First-principles data

Zr3NiIr2Zn2In in Amm2
functional: r²SCAN
interband ε2 (0.5 eV): 118
interband ε2 (0.75 eV): 58
interband ε2 (1 eV): 29
interband ε2 (1.25 eV): 18
interband ε2 (1.5 eV): 21
interband ε2 (2 eV): 24

Hf$_{4}$ZnGeC$_{2}$ in P$\bar{6}$m2
functional: r²SCAN
interband ε2 (0.5 eV): 62
interband ε2 (0.75 eV): 39
interband ε2 (1 eV): 41
interband ε2 (1.25 eV): 33
interband ε2 (1.5 eV): 17
interband ε2 (2 eV): 19

YCoRu$_{2}$C in P4/mmm
functional: r²SCAN
interband ε2 (0.5 eV): 34
interband ε2 (0.75 eV): 26
interband ε2 (1 eV): 26
interband ε2 (1.25 eV): 19
interband ε2 (1.5 eV): 21
interband ε2 (2 eV): 21

MgAgAl$_{3}$ in P$\bar{1}$
functional: r²SCAN
interband ε2 (3 eV): 10
interband ε2 (5 eV): 2.0

La$_{3}$MgO in Pmmm
functional: r²SCAN+rVV10
interband ε2 (0.5 eV): 61
interband ε2 (0.75 eV): 42
interband ε2 (1 eV): 37
interband ε2 (1.25 eV): 25
interband ε2 (1.5 eV): 21
interband ε2 (2 eV): 15

HfTi4Al in Cmmm
functional: r²SCAN
interband ε2 (3 eV): 18
interband ε2 (5 eV): 6.8

La$_{2}$PdZn$_{3}$ in Fmmm
functional: r²SCAN
interband ε2 (0.5 eV): 98
interband ε2 (0.75 eV): 58
interband ε2 (1 eV): 41
interband ε2 (1.25 eV): 32
interband ε2 (1.5 eV): 21
interband ε2 (2 eV): 9.9

YAgZn$_{17}$ in R3m
functional: r²SCAN
interband ε2 (3 eV): 15
interband ε2 (5 eV): 4.0

Y$_{8}$Sb$_{3}$PTe$_{4}$ in R$\bar{3}$m
functional: r²SCAN+rVV10
interband ε2 (3 eV): 7.0
interband ε2 (5 eV): 9.6

YCd$_{3}$ in Fm$\bar{3}$m
functional: r²SCAN
interband ε2 (0.5 eV): 7.1
interband ε2 (0.75 eV): 8.1
interband ε2 (1 eV): 10
interband ε2 (1.25 eV): 18
interband ε2 (1.5 eV): 24
interband ε2 (2 eV): 25

La$_{2}$MgIn in Pmmm
functional: r²SCAN
interband ε2 (3 eV): 9.4
interband ε2 (5 eV): 5.8

Ca$_{4}$Au$_{3}$Bi in I4/mmm
functional: r²SCAN
interband ε2 (3 eV): 5.1
interband ε2 (5 eV): 5.5

Sc$_{3}$AuAl$_{3}$Sn$_{2}$ in P$\bar{6}$2m
functional: r²SCAN
interband ε2 (3 eV): 16
interband ε2 (5 eV): 9.7

Co4Zn5 in I4/mmm
functional: r²SCAN
interband ε2 (0.5 eV): 35
interband ε2 (0.75 eV): 24
interband ε2 (1 eV): 16
interband ε2 (1.25 eV): 20
interband ε2 (1.5 eV): 13
interband ε2 (2 eV): 14

Ba$_{2}$SrB$_{18}$ in P4/mmm
functional: r²SCAN
interband ε2 (3 eV): 5.7
interband ε2 (5 eV): 7.4

TbRhSi$_{3}$ in I4mm
functional: r²SCAN
interband ε2 (3 eV): 18
interband ε2 (5 eV): 8.6

Ag2Au in C2/m
functional: r²SCAN
interband ε2 (3 eV): 4.5
interband ε2 (5 eV): 4.0

Cu$_{2}$Ag$_{7}$ in I4/mmm
functional: r²SCAN
interband ε2 (0.5 eV): 13
interband ε2 (0.75 eV): 4.7
interband ε2 (1 eV): 1.6
interband ε2 (1.25 eV): 0.75
interband ε2 (1.5 eV): 0.47
interband ε2 (2 eV): 1.1

Zr$_{2}$Pt$_{3}$Au$_{3}$ in R32
functional: r²SCAN
interband ε2 (3 eV): 18
interband ε2 (5 eV): 13

ZrIrAs in Imm2
functional: r²SCAN
interband ε2 (0.5 eV): 46
interband ε2 (0.75 eV): 31
interband ε2 (1 eV): 24
interband ε2 (1.25 eV): 22
interband ε2 (1.5 eV): 16
interband ε2 (2 eV): 17

Ir2NbGa in P4/mmm
functional: r²SCAN
interband ε2 (0.5 eV): 16
interband ε2 (0.75 eV): 13
interband ε2 (1 eV): 7.9
interband ε2 (1.25 eV): 6.8
interband ε2 (1.5 eV): 9.7
interband ε2 (2 eV): 19

PdAu$_{8}$In$_{2}$ in C2/m
functional: r²SCAN
interband ε2 (3 eV): 8.3
interband ε2 (5 eV): 5.0

SrAg5In2 in Immm
functional: r²SCAN
interband ε2 (0.5 eV): 78
interband ε2 (0.75 eV): 37
interband ε2 (1 eV): 35
interband ε2 (1.25 eV): 30
interband ε2 (1.5 eV): 23
interband ε2 (2 eV): 11

ScRh$_{6}$As$_{4}$ in P$\bar{6}$m2
functional: r²SCAN
interband ε2 (0.5 eV): 45
interband ε2 (0.75 eV): 30
interband ε2 (1 eV): 21
interband ε2 (1.25 eV): 23
interband ε2 (1.5 eV): 21
interband ε2 (2 eV): 22

Ta$_{2}$WRh in P4/mmm
functional: r²SCAN
interband ε2 (3 eV): 19
interband ε2 (5 eV): 18

Y2Pt2Cu in Immm
functional: r²SCAN
interband ε2 (3 eV): 10
interband ε2 (5 eV): 8.1

CeIrSi$_{2}$ in Cmcm
functional: r²SCAN
interband ε2 (3 eV): 10
interband ε2 (5 eV): 10

Mg$_{5}$Rh$_{2}$Au in Pbam
functional: r²SCAN
interband ε2 (3 eV): 13
interband ε2 (5 eV): 3.8

Nb$_{2}$Fe$_{3}$Ni in P6$_{3}$/mmc
functional: r²SCAN
interband ε2 (0.5 eV): 135
interband ε2 (0.75 eV): 90
interband ε2 (1 eV): 58
interband ε2 (1.25 eV): 45
interband ε2 (1.5 eV): 45
interband ε2 (2 eV): 32

YMg2Rh2 in P4/mbm
functional: r²SCAN
interband ε2 (3 eV): 15
interband ε2 (5 eV): 5.8

Ti$_{3}$Mn$_{2}$Au in P4/mmm
functional: r²SCAN
interband ε2 (0.5 eV): 78
interband ε2 (0.75 eV): 67
interband ε2 (1 eV): 34
interband ε2 (1.25 eV): 22
interband ε2 (1.5 eV): 21
interband ε2 (2 eV): 14

Rh$_{2}$Ta$_{9}$S$_{6}$ in P$\bar{6}$2m
functional: r²SCAN
interband ε2 (3 eV): 15
interband ε2 (5 eV): 10